Computed values

With DFT-PBEsol, we obtain for KInS3 in Cmc21 a calculated direct band gap of 0.535 eV.
Calculations on K2AuBi in Cmcm with DFT-HSE06 yield a volume of 36.1 A^3/atom.